First-principles data

At the r2SCAN level, an O atom (bonded to 1 Ga and 2 Zn; 3.72 Å from the defect) at interstitial H (charge +1; as a hydroxyl; nearest metals In at 2.6 Å, In at 2.6 Å, Zn at 2.8 Å, Ga at 3.0 Å and Ga at 3.0 Å) in amorphous InGaZnO4 of low density (5.53 g/cm³) (remark: such values missed their lab check; a learned potential made the glass) shows a ¹⁷O NMR quadrupolar coupling parameter C_Q of 5.40 MHz and a quadrupole asymmetry parameter η of 0.69.